Simulation summary

Crystal & System & Functional & Remark & Result \\
\hline
anatase TiO2 (I41/amd) with a 3.12% W fraction on the Ti sublattice (9.1×10²⁰ cm⁻³) & neutral dopants in a periodic supercell, undoped r2SCAN lattice parameters, without SOC & TASK on r²SCAN geometries & the same calculation in HSE06 missed its lab check & m*_opt ∥ c (undoped host, rigid bands, same n) 13.3 m_e; optical effective mass for E ⊥ c (pure host, rigid bands, equal electron count) 0.774 m_e \\
Si3Ge (P-4m2) with In on 0.521% of the Si sites (1.9×10²⁰ cm⁻³) & ordered alloy, periodic array of neutral dopants, site beside 2 Si and 2 Ge, at the undoped r2SCAN lattice, site symmetry mm2, no spin-orbit coupling & DFT (r2SCAN) & the same calculation in HSE06 missed its lab check; another form is close in energy, and other methods may prefer it & c-axis optical mass m*_opt (undoped host, rigid bands, same hole concentration) 0.312 m_e; optical mass m*_opt normal to c (undoped host, rigid bands, same hole concentration) 0.317 m_e \\
1.4×10²¹ cm⁻³ Si-doped GaAlAs2 (P-4m2 host, Ga-site dopant fraction 12.5%) & neutral dopants arranged periodically in an ordered alloy, fixed undoped r2SCAN cell, without spin-orbit interaction & DFT (r2SCAN) & the same calculation in HSE06 missed its lab check & m*_opt ∥ c (undoped host, rigid bands, same n) 0.409 m_e; optical effective mass for E ⊥ c (pure host, rigid bands, equal electron count) 0.348 m_e \\
Al-doped Si3Ge (P-4m2, 0.521% of Si sites substituted, 1.9×10²⁰ cm⁻³) & ordered (non-random) alloy, ordered array of neutral dopants, site adjacent to 2 Si and 2 Ge atoms, undoped-host r2SCAN cell, site point group C2v, SOC off & TASK on r²SCAN geometries & the same calculation in HSE06 missed its lab check; another form is close in energy, and other methods may prefer it & c-axis optical mass m*_opt (undoped host, rigid bands, same hole concentration) 0.283 m_e; optical mass m*_opt normal to c (undoped host, rigid bands, same hole concentration) 0.288 m_e \\